Relaxed structures from a DFT study of Al(C2H5)3 adsorbed on Al-terminated Al3Ti(110) precovered with 12.9 F per nm²

They can include metastable forms and reference structures, such as a clean host or a free molecule. Learned potentials proposed many of the starting structures, and made any amorphous part.

A slab (Al66F18Ti18), relaxed in rev-vdW-DF2 with the first 48 atoms held:
102
Lattice="10.842 0 0 -2.7105 12.9145 0 0 0 22.5" pbc="T T F"
Al 1.355 2.152 6
Al 4.066 2.152 6
Al 6.776 2.152 6
Al 9.487 2.152 6
Al -1.355 6.457 6
Al 1.355 6.457 6
Al 4.066 6.457 6
Al 6.776 6.457 6
Al -1.355 10.762 6
Al 1.355 10.762 6
Al 4.066 10.762 6
Al 6.776 10.762 6
Al 0 0 7.355
Ti 2.711 0 7.355
Al 5.421 0 7.355
Ti 8.132 0 7.355
Ti 0 4.305 7.355
Al 2.71 4.305 7.355
Ti 5.421 4.305 7.355
Al 8.132 4.305 7.355
Al 0 8.61 7.355
Ti 2.711 8.61 7.355
Al 5.421 8.61 7.355
Ti 8.131 8.61 7.355
Al 1.355 2.152 8.71
Al 4.066 2.152 8.71
Al 6.776 2.152 8.71
Al 9.487 2.152 8.71
Al -1.355 6.457 8.71
Al 1.355 6.457 8.71
Al 4.066 6.457 8.71
Al 6.776 6.457 8.71
Al -1.355 10.762 8.71
Al 1.355 10.762 8.71
Al 4.066 10.762 8.71
Al 6.776 10.762 8.71
Ti 0 0 10.066
Al 2.711 0 10.066
Ti 5.421 0 10.066
Al 8.132 0 10.066
Al 0 4.305 10.066
Ti 2.71 4.305 10.066
Al 5.421 4.305 10.066
Ti 8.132 4.305 10.066
Ti 0 8.61 10.066
Al 2.711 8.61 10.066
Ti 5.421 8.61 10.066
Al 8.131 8.61 10.066
Al 1.377 2.193 11.431
Al 4.091 2.173 11.407
Al -1.349 6.429 11.415
Al 1.381 6.463 11.428
Al 1.36 10.792 11.388
Al 6.803 2.12 11.482
Al 9.498 2.163 11.518
Al 4.084 6.435 11.524
Al 6.794 6.428 11.499
Al 6.769 10.741 11.479
Al -1.364 10.771 11.542
Al 4.077 10.782 11.528
Ti 2.709 0.04 12.703
Al -0.002 0.056 12.741
Ti 0.052 4.342 12.731
Ti 2.752 8.646 12.749
Al 5.411 8.557 12.72
Ti 8.084 8.631 12.745
Al 2.644 12.859 12.704
Ti 5.448 12.909 12.709
Al 2.751 4.256 12.801
Ti 5.508 4.275 12.751
Al 8.212 4.307 12.762
Al 0.143 8.567 12.789
Al 4.079 1.978 14.131
F -1.171 8.004 14.056
Al 1.275 10.77 14.142
Al 1.341 2.143 14.212
Al 1.642 6.396 14.191
Al 6.549 6.418 14.243
Al 7.078 2.228 14.266
Al 7.06 11.042 14.288
F 7.679 0.551 14.603
Al 3.887 10.241 14.648
F 5.655 4.905 14.708
Al -1.051 6.014 14.68
F 7.694 9.428 14.659
Al -1.018 12.016 14.819
Al 9.879 3.35 14.985
Al 3.845 7.65 15
F 8.068 6.432 15.25
F 5.498 10.901 15.238
F 5.553 2.092 15.274
F 2.818 2.463 15.385
F 2.655 11.309 15.409
F 0.36 6.772 15.538
F 8.27 2.722 15.575
F 5.512 7.177 15.555
F 0.01 10.731 15.609
F 0.136 2.104 15.723
F 2.909 6.292 15.683
F 8.257 11.643 15.651
F 9.767 4.741 16.122
F 3.886 9.065 16.134

A slab (Al66F18Ti18), relaxed in rev-vdW-DF2 with the first 48 atoms held:
102
Lattice="10.842 0 0 -2.7105 12.9145 0 0 0 22.5" pbc="T T F"
Al 1.355 2.152 6
Al 4.066 2.152 6
Al 6.776 2.152 6
Al 9.487 2.152 6
Al -1.355 6.457 6
Al 1.355 6.457 6
Al 4.066 6.457 6
Al 6.776 6.457 6
Al -1.355 10.762 6
Al 1.355 10.762 6
Al 4.066 10.762 6
Al 6.776 10.762 6
Al 0 0 7.355
Ti 2.711 0 7.355
Al 5.421 0 7.355
Ti 8.132 0 7.355
Ti 0 4.305 7.355
Al 2.71 4.305 7.355
Ti 5.421 4.305 7.355
Al 8.132 4.305 7.355
Al 0 8.61 7.355
Ti 2.711 8.61 7.355
Al 5.421 8.61 7.355
Ti 8.131 8.61 7.355
Al 1.355 2.152 8.71
Al 4.066 2.152 8.71
Al 6.776 2.152 8.71
Al 9.487 2.152 8.71
Al -1.355 6.457 8.71
Al 1.355 6.457 8.71
Al 4.066 6.457 8.71
Al 6.776 6.457 8.71
Al -1.355 10.762 8.71
Al 1.355 10.762 8.71
Al 4.066 10.762 8.71
Al 6.776 10.762 8.71
Ti 0 0 10.066
Al 2.711 0 10.066
Ti 5.421 0 10.066
Al 8.132 0 10.066
Al 0 4.305 10.066
Ti 2.71 4.305 10.066
Al 5.421 4.305 10.066
Ti 8.132 4.305 10.066
Ti 0 8.61 10.066
Al 2.711 8.61 10.066
Ti 5.421 8.61 10.066
Al 8.131 8.61 10.066
Al 6.801 2.139 11.416
Al 1.378 2.192 11.43
Al 4.067 2.157 11.393
Al 1.375 6.455 11.415
Al 1.355 10.789 11.417
Al 9.516 2.128 11.487
Al -1.351 6.443 11.473
Al 4.07 6.412 11.512
Al 6.772 10.747 11.455
Al -1.366 10.805 11.512
Al 4.069 10.758 11.487
Al 6.788 6.461 11.556
Ti 5.492 4.212 12.642
Ti 5.466 12.895 12.636
Ti 2.717 0.056 12.716
Al 8.171 4.214 12.738
Ti 0.022 4.306 12.716
Al 5.383 8.519 12.706
Ti 2.754 8.634 12.742
Ti 8.129 8.656 12.723
Al -0.007 0.068 12.756
Al 5.333 0.066 12.809
Al 2.746 4.308 12.834
Al 0.154 8.599 12.792
F 6.74 0.101 14.044
F -1.152 8.513 14.042
Al 1.366 2.077 14.206
Al 4.091 2.2 14.196
Al 1.457 6.418 14.189
Al 1.327 10.805 14.171
Al 6.958 11.054 14.293
Al 6.518 5.693 14.607
F 7.376 9.343 14.579
Al -1.092 5.654 14.736
Al 6.555 3.029 14.786
Al 9.752 2.993 14.783
Al 3.867 10.067 14.752
Al -1.03 11.954 14.784
Al 3.859 7.414 14.882
F 8.136 6.429 15.139
F 8.147 2.248 15.298
F 5.406 10.914 15.277
F 2.714 2.494 15.425
F 2.643 11.136 15.526
F 0.057 1.892 15.638
F 5.363 1.965 15.622
F 2.717 6.254 15.646
F 0.114 6.696 15.556
F 5.405 6.728 15.58
F 0.014 10.693 15.578
F 8.247 11.498 15.6
F 9.581 4.348 16.045
F 6.686 4.405 15.988
F 3.997 8.807 16.095

A slab (Al66F18Ti18), relaxed in rev-vdW-DF2 with the first 48 atoms held:
102
Lattice="10.842 0 0 -2.7105 12.9145 0 0 0 22.5" pbc="T T F"
Al 1.355 2.152 6
Al 4.066 2.152 6
Al 6.776 2.152 6
Al 9.487 2.152 6
Al -1.355 6.457 6
Al 1.355 6.457 6
Al 4.066 6.457 6
Al 6.776 6.457 6
Al -1.355 10.762 6
Al 1.355 10.762 6
Al 4.066 10.762 6
Al 6.776 10.762 6
Al 0 0 7.355
Ti 2.711 0 7.355
Al 5.421 0 7.355
Ti 8.132 0 7.355
Ti 0 4.305 7.355
Al 2.71 4.305 7.355
Ti 5.421 4.305 7.355
Al 8.132 4.305 7.355
Al 0 8.61 7.355
Ti 2.711 8.61 7.355
Al 5.421 8.61 7.355
Ti 8.131 8.61 7.355
Al 1.355 2.152 8.71
Al 4.066 2.152 8.71
Al 6.776 2.152 8.71
Al 9.487 2.152 8.71
Al -1.355 6.457 8.71
Al 1.355 6.457 8.71
Al 4.066 6.457 8.71
Al 6.776 6.457 8.71
Al -1.355 10.762 8.71
Al 1.355 10.762 8.71
Al 4.066 10.762 8.71
Al 6.776 10.762 8.71
Ti 0 0 10.066
Al 2.711 0 10.066
Ti 5.421 0 10.066
Al 8.132 0 10.066
Al 0 4.305 10.066
Ti 2.71 4.305 10.066
Al 5.421 4.305 10.066
Ti 8.132 4.305 10.066
Ti 0 8.61 10.066
Al 2.711 8.61 10.066
Ti 5.421 8.61 10.066
Al 8.131 8.61 10.066
Al 1.364 2.174 11.406
Al 1.398 6.441 11.408
Al 6.793 6.465 11.365
Al 1.361 10.773 11.406
Al 6.809 2.143 11.521
Al 4.077 2.159 11.466
Al 9.5 2.15 11.534
Al -1.344 6.451 11.46
Al -1.372 10.787 11.458
Al 4.067 10.786 11.545
Al 6.757 10.75 11.484
Al 4.109 6.433 11.57
Ti 2.703 0.008 12.715
Al 5.384 0.021 12.688
Ti 0.033 4.346 12.734
Al 8.188 4.371 12.736
Al 0.194 8.572 12.746
Ti 2.782 8.616 12.729
Al 5.452 8.58 12.715
Al -0.002 0.05 12.758
Ti 8.127 0.011 12.775
Ti 5.506 4.23 12.768
Al 2.71 4.321 12.782
Ti 8.129 8.659 12.757
Al 6.843 6.426 13.992
F -1.081 8.488 14.005
Al 1.363 2.235 14.144
Al 1.42 10.705 14.142
Al 1.505 6.46 14.182
Al 6.982 11.046 14.339
Al 6.694 1.835 14.469
F 5.659 3.372 14.591
Al 3.805 1.099 14.709
F 7.633 9.439 14.669
Al -1.018 11.862 14.75
F 7.742 0.355 14.759
Al 9.706 3.128 14.83
Al -1.037 5.756 14.788
Al 3.958 7.29 14.778
Al 3.934 9.944 14.775
F 5.504 6.44 15.275
F 8.222 6.537 15.253
F 5.475 10.758 15.342
F 8.04 2.641 15.424
F 2.753 2.323 15.532
F 0.051 10.617 15.522
F 2.72 11.038 15.55
F 0.019 1.96 15.573
F 2.805 6.168 15.584
F 0.219 6.767 15.582
F 5.356 1.223 15.662
F 8.28 11.619 15.656
F 9.667 4.473 16.109
F 4.152 8.616 16.058

A slab (Al67C6F18H15Ti18), relaxed in rev-vdW-DF2 with the first 48 atoms held:
124
Lattice="10.842 0 0 -2.7105 12.9145 0 0 0 30" pbc="T T F"
Al 1.355 2.152 6
Al 4.066 2.152 6
Al 6.776 2.152 6
Al 9.487 2.152 6
Al -1.355 6.457 6
Al 1.355 6.457 6
Al 4.066 6.457 6
Al 6.776 6.457 6
Al -1.355 10.762 6
Al 1.355 10.762 6
Al 4.066 10.762 6
Al 6.776 10.762 6
Al 0 0 7.355
Ti 2.711 0 7.355
Al 5.421 0 7.355
Ti 8.132 0 7.355
Ti 0 4.305 7.355
Al 2.71 4.305 7.355
Ti 5.421 4.305 7.355
Al 8.132 4.305 7.355
Al 0 8.61 7.355
Ti 2.711 8.61 7.355
Al 5.421 8.61 7.355
Ti 8.131 8.61 7.355
Al 1.355 2.152 8.71
Al 4.066 2.152 8.71
Al 6.776 2.152 8.71
Al 9.487 2.152 8.71
Al -1.355 6.457 8.71
Al 1.355 6.457 8.71
Al 4.066 6.457 8.71
Al 6.776 6.457 8.71
Al -1.355 10.762 8.71
Al 1.355 10.762 8.71
Al 4.066 10.762 8.71
Al 6.776 10.762 8.71
Ti 0 0 10.066
Al 2.711 0 10.066
Ti 5.421 0 10.066
Al 8.132 0 10.066
Al 0 4.305 10.066
Ti 2.71 4.305 10.066
Al 5.421 4.305 10.066
Ti 8.132 4.305 10.066
Ti 0 8.61 10.066
Al 2.711 8.61 10.066
Ti 5.421 8.61 10.066
Al 8.131 8.61 10.066
Al 4.052 2.149 11.398
Al 6.792 2.145 11.415
Al 1.364 2.182 11.432
Al 1.374 6.463 11.412
Al 1.349 10.781 11.428
Al 6.775 10.758 11.375
Al 9.511 2.121 11.511
Al 4.074 6.434 11.527
Al 9.484 6.441 11.456
Al 6.77 6.469 11.536
Al 4.084 10.739 11.51
Al -1.369 10.805 11.5
Ti 5.468 4.217 12.637
Ti 8.144 8.621 12.647
Ti 2.68 0.022 12.719
Ti 8.142 0 12.65
Al 8.144 4.238 12.733
Ti -0.005 4.324 12.706
Ti 2.752 8.624 12.737
Al 10.82 0.002 12.803
Al 5.297 0.064 12.814
Al 2.724 4.325 12.833
Al 0.136 8.618 12.808
Al 5.475 8.569 12.824
F 6.713 0.123 14.043
F -1.261 8.557 14.034
Al 6.83 10.771 14.036
Al 1.316 2.095 14.183
Al 4.062 2.182 14.202
Al 1.417 6.442 14.186
Al 1.284 10.845 14.179
Al 6.482 5.731 14.603
Al -1.131 5.689 14.731
Al 9.707 3.038 14.788
Al 6.518 3.055 14.796
Al 3.824 10.038 14.781
Al 3.819 7.414 14.909
Al -1.116 11.898 15
F 8.098 6.469 15.133
F 5.401 10.832 15.218
F 8.193 10.847 15.243
F 8.112 2.282 15.28
F 2.677 2.467 15.397
F 0.066 6.745 15.536
F 0.038 10.561 15.521
F 2.624 11.146 15.515
F 0.041 1.963 15.596
F 5.329 1.984 15.623
F 2.656 6.257 15.642
F 5.349 6.71 15.611
F 6.658 4.436 15.979
F 9.541 4.391 16.039
F 3.936 8.795 16.133
H 6.629 12.827 16.444
F -1.286 12.676 16.555
C 9.363 0.019 17.547
H 9.128 1.084 17.734
H 1.66 2.586 17.837
H 8.544 10 17.839
H 4.548 12.275 17.768
H 5.744 10.982 17.998
H 0.184 10.571 18.21
C 5.554 12.054 18.168
Al -2.339 12.542 18.209
H 0.109 2.765 18.677
C -1.962 10.638 18.68
C 1.16 2.458 18.81
C -0.503 10.325 19.036
C 1.274 1.016 19.319
H -0.343 9.259 19.275
H 5.496 12.193 19.259
H 2.337 0.733 19.431
H 1.618 3.186 19.502
H 8.221 10.37 19.527
H -0.169 10.903 19.911
H 0.84 0.938 20.334

A slab (Al67C6F18H15Ti18), relaxed in rev-vdW-DF2 with the first 48 atoms held:
124
Lattice="10.842 0 0 -2.7105 12.9145 0 0 0 30" pbc="T T F"
Al 1.355 2.152 6
Al 4.066 2.152 6
Al 6.776 2.152 6
Al 9.487 2.152 6
Al -1.355 6.457 6
Al 1.355 6.457 6
Al 4.066 6.457 6
Al 6.776 6.457 6
Al -1.355 10.762 6
Al 1.355 10.762 6
Al 4.066 10.762 6
Al 6.776 10.762 6
Al 0 0 7.355
Ti 2.711 0 7.355
Al 5.421 0 7.355
Ti 8.132 0 7.355
Ti 0 4.305 7.355
Al 2.71 4.305 7.355
Ti 5.421 4.305 7.355
Al 8.132 4.305 7.355
Al 0 8.61 7.355
Ti 2.711 8.61 7.355
Al 5.421 8.61 7.355
Ti 8.131 8.61 7.355
Al 1.355 2.152 8.71
Al 4.066 2.152 8.71
Al 6.776 2.152 8.71
Al 9.487 2.152 8.71
Al -1.355 6.457 8.71
Al 1.355 6.457 8.71
Al 4.066 6.457 8.71
Al 6.776 6.457 8.71
Al -1.355 10.762 8.71
Al 1.355 10.762 8.71
Al 4.066 10.762 8.71
Al 6.776 10.762 8.71
Ti 0 0 10.066
Al 2.711 0 10.066
Ti 5.421 0 10.066
Al 8.132 0 10.066
Al 0 4.305 10.066
Ti 2.71 4.305 10.066
Al 5.421 4.305 10.066
Ti 8.132 4.305 10.066
Ti 0 8.61 10.066
Al 2.711 8.61 10.066
Ti 5.421 8.61 10.066
Al 8.131 8.61 10.066
Al 4.052 2.149 11.397
Al 6.792 2.145 11.414
Al 1.363 2.182 11.432
Al 1.373 6.462 11.411
Al 1.349 10.781 11.428
Al 6.775 10.758 11.377
Al 9.51 2.12 11.511
Al 4.074 6.435 11.527
Al 9.483 6.441 11.456
Al 6.77 6.469 11.536
Al 4.084 10.74 11.511
Al -1.369 10.804 11.499
Ti 8.142 -0.001 12.649
Ti 5.465 4.217 12.638
Ti 8.144 8.622 12.647
Ti 2.68 0.022 12.716
Al 8.14 4.237 12.733
Ti -0.007 4.323 12.707
Ti 2.752 8.622 12.735
Al 5.297 0.069 12.815
Al 2.723 4.327 12.832
Al 0.135 8.616 12.807
Al 5.476 8.57 12.825
Al 8.11 12.912 12.802
F 6.715 0.129 14.043
F -1.262 8.562 14.035
Al 6.84 10.771 14.047
Al 1.303 2.095 14.182
Al 4.053 2.183 14.202
Al 1.416 6.44 14.186
Al 1.286 10.841 14.176
Al 6.478 5.731 14.602
Al -1.134 5.691 14.728
Al 9.699 3.041 14.785
Al 6.509 3.056 14.799
Al 3.835 10.04 14.773
Al 3.815 7.416 14.91
Al -1.107 11.901 14.995
F 8.095 6.47 15.132
F 5.408 10.836 15.229
F 8.105 2.285 15.286
F 8.193 10.878 15.271
F 2.661 2.471 15.392
F 0.062 6.745 15.535
F 0.04 10.559 15.52
F 2.632 11.15 15.499
F 0.019 1.951 15.597
F 5.318 1.987 15.626
F 2.652 6.26 15.645
F 5.346 6.712 15.61
F 6.652 4.438 15.98
F 9.538 4.393 16.038
F 3.935 8.799 16.131
H 9.245 0.09 16.55
F -1.229 12.715 16.532
H 5.23 12.516 17.646
C 6.268 12.895 17.616
H 1.342 12.009 17.729
H 3.172 2.047 17.942
H 7.245 10.972 17.918
H 8.962 0.997 18.041
H 0.598 2.203 18.213
H -0.562 10.37 18.412
C 7.265 11.989 18.355
Al -1.69 12.632 18.434
C 1.152 11.667 18.76
C 1.244 1.645 18.917
C 2.664 2.221 18.904
H 1.84 10.823 18.945
C -0.318 11.287 18.983
H 2.676 3.312 19.079
H 6.926 11.855 19.399
H 1.464 12.485 19.426
H 3.292 1.766 19.685
H 0.786 1.787 19.913
H -0.484 11.023 20.043

A slab (Al67C6F18H15Ti18), relaxed in rev-vdW-DF2 with the first 48 atoms held:
124
Lattice="10.842 0 0 -2.7105 12.9145 0 0 0 30" pbc="T T F"
Al 1.355 2.152 6
Al 4.066 2.152 6
Al 6.776 2.152 6
Al 9.487 2.152 6
Al -1.355 6.457 6
Al 1.355 6.457 6
Al 4.066 6.457 6
Al 6.776 6.457 6
Al -1.355 10.762 6
Al 1.355 10.762 6
Al 4.066 10.762 6
Al 6.776 10.762 6
Al 0 0 7.355
Ti 2.711 0 7.355
Al 5.421 0 7.355
Ti 8.132 0 7.355
Ti 0 4.305 7.355
Al 2.71 4.305 7.355
Ti 5.421 4.305 7.355
Al 8.132 4.305 7.355
Al 0 8.61 7.355
Ti 2.711 8.61 7.355
Al 5.421 8.61 7.355
Ti 8.131 8.61 7.355
Al 1.355 2.152 8.71
Al 4.066 2.152 8.71
Al 6.776 2.152 8.71
Al 9.487 2.152 8.71
Al -1.355 6.457 8.71
Al 1.355 6.457 8.71
Al 4.066 6.457 8.71
Al 6.776 6.457 8.71
Al -1.355 10.762 8.71
Al 1.355 10.762 8.71
Al 4.066 10.762 8.71
Al 6.776 10.762 8.71
Ti 0 0 10.066
Al 2.711 0 10.066
Ti 5.421 0 10.066
Al 8.132 0 10.066
Al 0 4.305 10.066
Ti 2.71 4.305 10.066
Al 5.421 4.305 10.066
Ti 8.132 4.305 10.066
Ti 0 8.61 10.066
Al 2.711 8.61 10.066
Ti 5.421 8.61 10.066
Al 8.131 8.61 10.066
Al 6.801 2.138 11.403
Al 1.384 2.192 11.368
Al 4.065 2.161 11.395
Al 1.369 6.452 11.421
Al 1.349 10.794 11.427
Al 9.523 2.126 11.47
Al -1.351 6.433 11.491
Al 4.067 6.408 11.494
Al -1.372 10.822 11.515
Al 4.068 10.759 11.499
Al 6.772 10.752 11.454
Al 6.794 6.445 11.551
Ti 5.494 4.208 12.632
Ti 5.482 12.906 12.642
Ti 2.717 0.055 12.731
Al 5.37 8.483 12.701
Ti 2.745 8.626 12.735
Ti 8.128 8.646 12.708
Al 0.019 0.11 12.824
Al 5.334 0.086 12.815
Al 8.177 4.151 12.765
Ti 0.022 4.272 12.771
Al 2.761 4.348 12.818
Al 0.141 8.625 12.789
F 6.746 0.137 14.04
Al 1.391 2.22 14.001
F -1.165 8.569 14.04
Al 4.077 2.207 14.198
Al 1.427 6.44 14.196
Al 1.273 10.847 14.177
Al 6.965 11.03 14.252
F 7.308 9.296 14.539
Al 6.48 5.725 14.58
Al -1.134 5.689 14.717
Al 3.851 10.085 14.723
Al 6.521 3.07 14.805
Al 3.82 7.438 14.898
Al 9.816 2.983 15.041
F 8.094 6.485 15.079
Al -0.942 12.142 15.089
F 5.399 10.916 15.225
F 8.098 2.311 15.307
F 2.663 2.543 15.384
F 0.073 6.748 15.528
F 2.643 11.164 15.495
F 8.233 11.434 15.516
F 5.372 6.753 15.571
F 0.048 10.678 15.608
F 5.327 2.009 15.65
F 2.679 6.279 15.664
F 6.646 4.464 15.986
F 9.512 4.485 16.093
F 3.97 8.841 16.09
H 1.505 0.766 16.287
F 10.378 2.013 16.439
H 1.176 12.654 17.12
C 1.709 0.22 17.234
H 8.484 0.103 17.251
H -1.488 12.153 17.334
C 3.157 0.31 17.718
H 3.496 1.354 17.743
H 1.769 3.622 17.854
H 6.798 11.712 17.875
Al 0.353 1.521 18.119
C 6.166 12.563 18.177
H -0.512 4.54 18.591
C 1.22 3.19 18.714
H 5.302 12.14 18.715
H 0.511 12.836 18.745
C 9.66 0.669 19.023
C 0.269 4.244 19.309
H 8.975 1.472 19.355
H 2.007 2.948 19.453
H 0.795 5.164 19.609
H 10.003 0.188 19.957
H -0.249 3.861 20.202

A slab (Al67C6F18H15Ti18), relaxed in rev-vdW-DF2 with the first 48 atoms held:
124
Lattice="10.842 0 0 -2.7105 12.9145 0 0 0 30" pbc="T T F"
Al 1.355 2.152 6
Al 4.066 2.152 6
Al 6.776 2.152 6
Al 9.487 2.152 6
Al -1.355 6.457 6
Al 1.355 6.457 6
Al 4.066 6.457 6
Al 6.776 6.457 6
Al -1.355 10.762 6
Al 1.355 10.762 6
Al 4.066 10.762 6
Al 6.776 10.762 6
Al 0 0 7.355
Ti 2.711 0 7.355
Al 5.421 0 7.355
Ti 8.132 0 7.355
Ti 0 4.305 7.355
Al 2.71 4.305 7.355
Ti 5.421 4.305 7.355
Al 8.132 4.305 7.355
Al 0 8.61 7.355
Ti 2.711 8.61 7.355
Al 5.421 8.61 7.355
Ti 8.131 8.61 7.355
Al 1.355 2.152 8.71
Al 4.066 2.152 8.71
Al 6.776 2.152 8.71
Al 9.487 2.152 8.71
Al -1.355 6.457 8.71
Al 1.355 6.457 8.71
Al 4.066 6.457 8.71
Al 6.776 6.457 8.71
Al -1.355 10.762 8.71
Al 1.355 10.762 8.71
Al 4.066 10.762 8.71
Al 6.776 10.762 8.71
Ti 0 0 10.066
Al 2.711 0 10.066
Ti 5.421 0 10.066
Al 8.132 0 10.066
Al 0 4.305 10.066
Ti 2.71 4.305 10.066
Al 5.421 4.305 10.066
Ti 8.132 4.305 10.066
Ti 0 8.61 10.066
Al 2.711 8.61 10.066
Ti 5.421 8.61 10.066
Al 8.131 8.61 10.066
Al 6.801 2.138 11.403
Al 1.384 2.192 11.368
Al 4.065 2.16 11.395
Al 1.369 6.452 11.421
Al 1.349 10.794 11.427
Al 9.522 2.126 11.47
Al -1.351 6.433 11.491
Al 4.066 6.407 11.494
Al -1.372 10.822 11.515
Al 4.068 10.759 11.499
Al 6.772 10.752 11.454
Al 6.794 6.444 11.55
Ti 5.493 4.208 12.632
Ti 5.481 12.907 12.642
Ti 2.717 0.055 12.73
Al 5.369 8.482 12.701
Ti 2.744 8.625 12.735
Ti 8.127 8.645 12.707
Al 0.018 0.11 12.823
Al 5.333 0.087 12.815
Al 8.176 4.151 12.766
Ti 0.021 4.272 12.771
Al 2.76 4.347 12.818
Al 0.14 8.625 12.79
F 6.745 0.137 14.04
Al 1.39 2.22 14.002
F -1.167 8.571 14.04
Al 4.075 2.207 14.2
Al 1.426 6.44 14.196
Al 1.273 10.848 14.176
Al 6.964 11.027 14.249
F 7.302 9.293 14.537
Al 6.479 5.725 14.58
Al -1.135 5.688 14.718
Al 3.849 10.084 14.723
Al 6.519 3.07 14.806
Al 3.819 7.437 14.899
Al 9.815 2.982 15.04
F 8.093 6.484 15.079
Al -0.944 12.14 15.086
F 5.397 10.915 15.221
F 8.095 2.311 15.307
F 2.66 2.542 15.386
F 0.072 6.748 15.528
F 2.642 11.165 15.495
F 8.234 11.429 15.511
F 5.371 6.753 15.571
F 0.049 10.678 15.608
F 5.325 2.009 15.651
F 2.678 6.278 15.664
F 6.645 4.464 15.986
F 9.512 4.484 16.093
F 3.968 8.841 16.09
H 1.492 0.757 16.287
F 10.374 2.009 16.437
H 1.171 12.671 17.116
H 8.488 0.071 17.208
C 1.7 0.216 17.237
H -1.485 12.143 17.333
C 3.148 0.318 17.718
H 3.477 1.366 17.746
H 6.794 11.681 17.848
H 1.734 3.619 17.898
Al 0.331 1.502 18.122
C 6.154 12.531 18.139
H -0.567 4.504 18.616
C 1.179 3.17 18.745
H 5.281 12.105 18.661
H 0.509 12.841 18.743
C 9.63 0.637 19
H 8.937 1.436 19.326
C 0.208 4.207 19.341
H 1.958 2.927 19.491
H 0.72 5.129 19.659
H 9.964 0.155 19.937
H -0.318 3.808 20.223

A slab (Al67C6F18H15Ti18), relaxed in rev-vdW-DF2 with the first 48 atoms held:
124
Lattice="10.842 0 0 -2.7105 12.9145 0 0 0 30" pbc="T T F"
Al 1.355 2.152 6
Al 4.066 2.152 6
Al 6.776 2.152 6
Al 9.487 2.152 6
Al -1.355 6.457 6
Al 1.355 6.457 6
Al 4.066 6.457 6
Al 6.776 6.457 6
Al -1.355 10.762 6
Al 1.355 10.762 6
Al 4.066 10.762 6
Al 6.776 10.762 6
Al 0 0 7.355
Ti 2.711 0 7.355
Al 5.421 0 7.355
Ti 8.132 0 7.355
Ti 0 4.305 7.355
Al 2.71 4.305 7.355
Ti 5.421 4.305 7.355
Al 8.132 4.305 7.355
Al 0 8.61 7.355
Ti 2.711 8.61 7.355
Al 5.421 8.61 7.355
Ti 8.131 8.61 7.355
Al 1.355 2.152 8.71
Al 4.066 2.152 8.71
Al 6.776 2.152 8.71
Al 9.487 2.152 8.71
Al -1.355 6.457 8.71
Al 1.355 6.457 8.71
Al 4.066 6.457 8.71
Al 6.776 6.457 8.71
Al -1.355 10.762 8.71
Al 1.355 10.762 8.71
Al 4.066 10.762 8.71
Al 6.776 10.762 8.71
Ti 0 0 10.066
Al 2.711 0 10.066
Ti 5.421 0 10.066
Al 8.132 0 10.066
Al 0 4.305 10.066
Ti 2.71 4.305 10.066
Al 5.421 4.305 10.066
Ti 8.132 4.305 10.066
Ti 0 8.61 10.066
Al 2.711 8.61 10.066
Ti 5.421 8.61 10.066
Al 8.131 8.61 10.066
Al 4.072 2.159 11.334
Al 6.801 2.13 11.396
Al 1.373 2.199 11.364
Al 1.369 6.446 11.406
Al 1.364 10.791 11.418
Al 9.52 2.121 11.481
Al 4.063 6.385 11.536
Al 9.469 6.432 11.483
Al -1.346 10.78 11.476
Al 4.069 10.78 11.512
Al 6.775 6.434 11.578
Al 6.787 10.786 11.569
Al 0.111 0.045 12.659
Ti 8.18 0.03 12.708
Ti 5.463 4.138 12.696
Ti -0.014 4.306 12.714
Al 5.364 8.505 12.708
Ti 2.736 8.621 12.726
Ti 8.114 8.65 12.731
Ti 2.719 0.076 12.76
Al 5.333 0.132 12.817
Al 8.135 4.136 12.772
Al 0.135 8.602 12.772
Al 2.695 4.314 12.86
Al 1.31 2.144 14.034
Al 3.982 2.238 13.975
F -1.16 8.54 14.035
F 6.649 0.16 14.078
Al 1.328 10.794 14.141
Al 1.4 6.45 14.166
Al 6.875 10.984 14.423
Al 6.529 5.654 14.608
F 7.346 9.265 14.61
F 6.399 12.737 14.585
Al -1.113 5.681 14.729
Al 3.835 7.316 14.835
Al 3.791 9.941 14.8
Al 9.777 3.043 14.853
Al -0.961 11.969 14.906
Al 6.441 2.9 15.032
F 8.117 6.44 15.133
F 8.187 2.314 15.329
F 5.35 10.646 15.372
F 0.086 6.74 15.541
F 0.042 10.59 15.536
F 2.631 11.099 15.518
F 0.151 1.96 15.63
F 2.664 6.184 15.587
F 5.385 6.69 15.553
F 8.292 11.39 15.556
F 6.665 4.442 16.011
F 9.604 4.408 16.081
F 3.849 8.658 16.113
H 2.836 2.899 16.168
F 5.838 1.904 16.376
H 2.138 0.3 16.517
H 3.875 4.2 16.728
C 3.313 3.32 17.09
H 1.68 12.305 17.392
H 1.53 4.546 17.572
C -0.409 12.85 17.575
H -0.78 11.815 17.664
Al 4.556 1.953 17.859
C 3.774 0.108 17.959
C 2.194 3.794 18.033
H 1.616 0.578 18.15
H 1.556 2.96 18.368
H 7.221 3.771 18.497
H 2.619 4.255 18.939
H 5.783 4.652 19.023
H 1.167 12.702 19.013
C 6.45 3.814 19.283
C 5.683 2.486 19.394
H 6.388 1.667 19.631
H 6.963 4.089 20.219
H 5.006 2.526 20.271
